β-Si₃N₄(0001) surface with 6.0 OH and 6.0 NH groups per nm², N atom (in C10H31N5Ta, which has no bond to the surface; bonded to 2 C and Ta; one of 4 alike) of reacted Ta(NMe2)5 (turned into C10H31N5Ta (with H from the slab, with no bond to the surface)), adsorbed at a surface density of 0.67 × 10¹⁴ per cm² by PBEsol ΔSCF on r²SCAN+rVV10 geometries (remark: its lab check passed, but had no case like this; the surface is metastable, as it has a lower form; other products may be lower) => core-level N 1s binding energy (from the vacuum level of the adsorbate-free surface, calibrated to one measured line) 404.58 eV, core-level N 1s binding-energy shift (relative to the substrate's own line) 1.67 eV
Mo3Si in Pm-3n, S trapped at a vacancy of Mo, S next to 6 Mo and 3 Si by r2SCAN (remark: rough, from a coarse k-mesh) => relaxation volume 0.6 Å³
lone Sb ad-atom on Rh(110) by transition-state theory on r²SCAN+rVV10 with PBEsol's prefactor (remark: this method missed its lab check on barriers; the slab's magnetism may be an artefact) => rate per path of hopping in the easiest direction (25 °C) 900 s⁻¹, rate per path of hopping in the easiest direction (100 °C) 65000 s⁻¹, rate per path of hopping in the easiest direction (250 °C) 8.7e+06 s⁻¹, rate per path of hopping in the easiest direction (400 °C) 1.3e+08 s⁻¹
the gas-phase protolysis TaH(CH3)2Cl2 + H2 → TaH2(CH3)Cl2 + CH4 by transition-state theory with Eckart tunneling on ωB97M-V//ωB97X-D3(BJ) (remark: this method missed its lab check on rates) => log10 of the reaction probability per collision (100 °C, high-pressure limit) -17.0, log10 of the reaction probability per collision (200 °C, high-pressure limit) -14.2, log10 of the reaction probability per collision (300 °C, high-pressure limit) -12.4, log10 of the reaction probability per collision (400 °C, high-pressure limit) -11.2
amorphous oxide of In and Zn in the atomic ratio 1:2, O atom (bonded to 2 In and 2 Zn at 1.99 to 2.20 Å), quenched structure 5, no defects by r²SCAN with semicore states (remark: such values missed their lab check; a learned potential made the glass) => quadrupole coupling C_Q of ¹⁷O -2.00 MHz
amorphous oxide of Ga and Zn in the atomic ratio 2:1, O atom (bonded to 1 Ga and 2 Zn; 2.83 Å from the defect) at an O vacancy (charge +2; the missing O was bonded to 2 Ga and 1 Zn; nearest metals Zn at 1.9 Å, Ga at 1.9 Å, Ga at 3.0 Å, Zn at 3.3 Å and Ga at 3.5 Å) by LAK on r²SCAN geometries (remark: such values missed their lab check; a learned potential made the glass) => quadrupole coupling C_Q of ¹⁷O 5.16 MHz
pseudomorphic Si0.5Ge0.5 on Si(001), Ge atom (bonded to 1 Si at 2.40 Å and 2 Ge at 2.44 to 2.58 Å; 2.1 Å from the defect's centre; 6.3 Å into the Si0.5Ge0.5 from the interface) at a Si vacancy (charge 0; 4.9 Å into the Si0.5Ge0.5 from the interface) in a stack by HSE06 ΔSCF (remark: atoms' shifts narrowly missed their lab check; one small model of the interface) => core-level Ge 2p binding-energy shift (relative to the mean line inside the Si0.5Ge0.5 without the defect) -0.07 eV
Si-O bond scission in SiF₃-OAl(OH)₂(H₂O) (Al silicate cluster model) by aqueous F⁻, associative attack at 1 molar etchant, with 3 more water molecules included explicitly by ωB97M-V/SMD//B3LYP-D4 (remark: this method missed its lab check; includes the metal's uptake of water; the metal may hold too few waters; forms with a further bridge, which can be much lower, were left out) => Gibbs energy of the reactant complex relative to the separated reactants (25 °C) -13.5 kJ/mol, Gibbs energy of the first transition state relative to the separated reactants (Si-F forms, 25 °C) -1.1 kJ/mol, Gibbs energy of the first intermediate relative to the separated reactants (adduct, 25 °C) -29.1 kJ/mol, Gibbs energy of the second transition state relative to the separated reactants (H transfer, 25 °C) -13.6 kJ/mol, Gibbs energy of the second intermediate relative to the separated reactants (adduct, 25 °C) -21.0 kJ/mol, Gibbs energy of the third transition state relative to the separated reactants (Si-O forms, 25 °C) -9.0 kJ/mol
amorphous SiO₂ surface with an OH density of 4.1 nm⁻², reaction O-H* + O-B(OH)2* → (O)2B(OH)* + H2O (condensation; following O-H* + BCl3 → O-BCl2* + HCl and then O-BCl2* + H2O → O-BCl(OH)* + HCl and then O-BCl(OH)* + H2O → O-B(OH)2* + HCl; the grafted B is bonded to one O of the surface), 1.45 nm² slab cell by transition-state theory on ωB97M-V//r²SCAN+rVV10 (remark: not checked against measurements; one patch of a glass that a learned potential made) => log10 of the rate constant of crossing the barrier in s⁻¹ (100 °C) 2.1, log10 of the rate constant of crossing the barrier in s⁻¹ (200 °C) 4.2, log10 of the rate constant of crossing the barrier in s⁻¹ (300 °C) 5.6, log10 of the rate constant of crossing the barrier in s⁻¹ (400 °C) 6.5
reactant complex of the gas-phase abstraction SiH(N(CH3)2)3 + OH → SiH(N(CH2)(CH3))(N(CH3)2)2 + H2O, doublet state by PBE0-D3(BJ)//ωB97X-D3(BJ) (remark: not checked against measurements) => enthalpy at 298 K relative to the separated reactants -31.6 kJ/mol
hydroxylated monoclinic HfO2(-111), with 2.3 terminal OH and 2.3 bridging OH per nm², band of the Hf-O stretch of O bonded to Hf and Mo (mixed with the Hf-O stretch of OH bonded to three Hf; the lower in wavenumber of 2 such; one mode per cell) at the reacting site after the step O-H* + O-MoO2Cl* → (O)2MoO2* + HCl (earlier: MoO2Cl2 binds at O-H and loses Cl as HCl), 1.3 nm² cell by PBEsol (remark: not checked against measurements; other bonds also changed, which the equation doesn't show; the product may have lower forms; less sure, as it couples to atoms that were held) => infrared intensity (per cell, field normal to the surface) 0.5 km/mol
H-terminated GaN(0001̄) apart from the reaction site, reaction C2H5* + H* → C2H6(g) (recombinative desorption) at two neighbouring top atoms (N-C2H5 and N-H), H-covered to 0.75 monolayer, 1.05 nm² periodic surface cell by rev-vdW-DF2//r²SCAN+rVV10 (remark: not checked against measurements) => reaction energy (to the separated products) 3.92 eV
F on O's site in amorphous InGaZnO4 of low density (5.24 g/cm³), at an O site originally bonded to Ga at 1.82 Å, Zn at 1.90 Å, In at 2.11 Å by HSE06 (remark: a learned potential made the glass; not checked against measurements; one site in one model) => Fermi level, counted upwards from the conduction band minimum, at which the ion takes two electrons and parts into a neutral O vacancy and a distant ion (charge +1) 0.22 eV
bare Ge(001)-2×1 surface, reaction GeH4(g) → GeH3* + H* (dissociative adsorption; GeH3 goes to the B atom and H to the Ge atom) at the two atoms of one dimer (bare Ge and bare B), 2.56 nm² slab cell by rev-vdW-DF2//r²SCAN+rVV10 (remark: not checked against measurements; one fragment hasn't reached its own site; other bonds change too) => reaction energy (from the separated reactants to the product) -1.09 eV
clean Si(111)-(2×2) adatom–rest-atom surface, Al atom (in C2H6Al; bonded to 2 C, and to 2 Si of the surface) of reacted AlMe3 (split into C2H6Al (on Si) and CH3 (on Si)), adsorbed at a surface density of 0.65 × 10¹⁴ per cm² by r²SCAN+rVV10 (remark: the real surface's full reconstruction is left out; other products may be lower) => bond length Al-C 1.97 Å, shortest bond length Al-Si (to the surface) 2.60 Å, longest bond length Al-Si (to the surface) 2.70 Å, height above the adsorbate-free surface's top heavy atom 1.0 Å
amorphous mixed oxide of indium, gallium and zinc in the atomic proportions 3:2:1, Ga atom (bonded to 5 O at 1.85 to 2.07 Å), quenched structure 7, no defects by r²SCAN with semicore states (remark: such values missed their lab check; a learned potential made the glass) => quadrupole coupling C_Q of ⁷¹Ga -29.5 MHz